Calculated properties

a free-standing (0001) film of 10 cation layers cut from layered hexagonal (P63/mmc) GaN, indexed on a 3.3 × 3.3 × 4.7 Å cell, bare
functional: one-shot HSE06 on r²SCAN+rVV10 orbitals and geometries
remark: this method missed its lab check; the k-mesh can miss a band edge
ionisation energy from the bulk band edge (mean of both faces): 5.47 eV

clean TiN(100) surface, reaction [CH3O]* + Mo(NtBu)2(NMe2)2 → NMe2* + [CH3O]Mo(NtBu)2(NMe2) (Mo(NtBu)2(NMe2)2 = bis(tert-butylimido)bis(dimethylamido)molybdenum) at a full inhibitor layer of trimethoxy(propyl)silane (bound by Si(nPr)(OMe)3 → SiC5H13O2* + CH3O*; 1.7 per nm²), 1.78 nm² supercell
functional: rev-vdW-DF2//r²SCAN+rVV10
remark: not checked against measurements
final-state energy with products adsorbed, relative to reactants at infinite separation: 0.45 eV
reaction energy including product desorption, relative to the separated reactants: 0.73 eV

amorphous oxide with a metal composition of In:Ga:Zn = 1:2:1, O atom (neighbours Ga at 1.84 Å (which has 4 O), Ga at 1.93 Å (5 O), In at 2.10 Å (5 O), Zn at 2.30 Å (5 O)), undefected host, quenched structure no. 1, broadening width 1 eV, energies corrected to reproduce the experimental peak in ZnO
functional: r²SCAN with a full core hole
remark: not checked against measurements; a learned potential made the glass
O K-edge σ_abs at peak 1 of 2: 1.28 Mb
O K-edge XAS intensity at the top of peak 2 of 2 (as a cross section): 1.13 Mb

amorphous In-Ga-Zn oxide (In:Ga:Zn = 3:1:2), O atom (bonded to 1 In and 2 Ga; 2.94 Å from the defect) at an O vacancy holding two H (charge +2; as one H on metal and a hydroxyl; the missing O was bonded to 1 In, 1 Ga and 2 Zn; nearest metals Zn at 1.7 Å, Ga at 2.0 Å, Zn at 2.1 Å, In at 3.0 Å and Ga at 3.4 Å)
functional: LAK on r²SCAN geometries
remark: such values missed their lab check; a learned potential made the glass; includes a lasting rearrangement of the glass
nuclear quadrupole coupling constant C_Q of ¹⁷O: 5.19 MHz

clean (110) facet of W, reaction SiH3(NiPr2) → SiH2(NiPr2)* + H* (SiH3(NiPr2) = (diisopropylamino)silane) at a full inhibitor layer of (dimethylamino)trimethylsilane (bound by SiMe3(NMe2) → SiC5H14N* + ½ H2; 2.0 per nm²), A = 1.48 nm², P = 10 Pa
functional: transition-state theory on rev-vdW-DF2//r²SCAN+rVV10
remark: not checked against measurements; an unconfirmed saddle; the inhibitors move aside, over an unknown barrier; with estimated vibrations
log10 of the probability of reaction per gas-surface collision at 250 °C: 0.0

wurtzite AlN with B on 8.33% of the cation sites and Y on 8.33% of the cation sites, stress-free, one quasi-random Al40B4Y4N48 cell
functional: hybrid DFT (HSE06)
remark: the same calculation in r2SCAN+rVV10 missed its lab check
thickness-mode electromechanical coupling coefficient kt²: 9.2 %

hydroxylated m-HfO2(-111) slab with 2.3 singly coordinated and 2.3 bridge-bonded OH groups per nm² of surface, Hf atom (in C6H17HfN2O; bonded to 2 N and O, and to 2 O of the surface) of the adsorbed product of the step O-Hf(NEtMe)3* + H2O → O-Hf(NEtMe)2(OH)* + HNEtMe (earlier: Hf(NEtMe)4 binds at O-H and loses NEtMe as HNEtMe), adsorbed at a surface density of 0.76 × 10¹⁴ per cm²
functional: HSE06 ΔSCF on r²SCAN+rVV10 geometries
remark: its lab check passed, but had no case like this; its calibration, in a metal, may not carry over; the product may have lower forms; less sure for a transition metal in a compound
hafnium 4f7/2 ionisation energy referred to the adsorbate-free surface's vacuum level after calibration against a single measured line: 20.79 eV

Si, substitutional Te (Te_Si), Δμi = 0 for all elements, relative to the elemental phases
functional: hybrid DFT (HSE06)
remark: not checked against measurements
formation energy (EF = Eg/2): 1.73 eV
favoured charge state with the Fermi energy at the middle of the band gap: 2 e
formation energy at the VBM for charge state +2: 0.59 eV
formation energy at the VBM for charge state +1: 1.26 eV
formation energy at the VBM for charge state 0: 2.21 eV

the gas-phase dissociative electron attachment e⁻ + Ge(SiH3)2 → Ge(SiH3) + SiH3⁻
functional: ωB97M-V//ωB97X-D3(BJ)
remark: not checked against measurements
minimum energy thermochemically required for the reaction at 0 K: 1.05 eV

clean (111) facet of Cu, trichloro(cyclopentadienyl)hafnium adsorbed on a full inhibitor layer of butanethiol (bound by BuSH → C4H9S* + ½ H2; 6.1 per nm²), less one molecule per cell,, 1.48 nm² supercell
functional: r²SCAN+rVV10
closest Cl···H contact, Cl of the molecule to H of an inhibitor: 2.88 angstrom
precursor Hf height relative to the top of the undisturbed layer (highest heavy atom): 1.9 angstrom
Bader net charge of the adsorbate: 0.01 e

SiO on tetragonal MoSi2(112) with Si termination
functional: RPBE//rev-vdW-DF2
remark: the same calculation in rev-vdW-DF2 missed its lab check; the surface itself rearranges
adsorption energy E_ads (negative = bound): -1.97 eV
E_form (ref. H2O(g), SiH4(g), H2(g)): -0.62 eV

zinc-blende GaSb (F-43m), Fe on Ga's site
functional: hybrid DFT (HSE06)
remark: this charge state isn't settled
shortest Fe–Sb separation, defect charge -1: 2.62 angstrom
Fe displacement from the ideal lattice site, charge state -1: 0.08 angstrom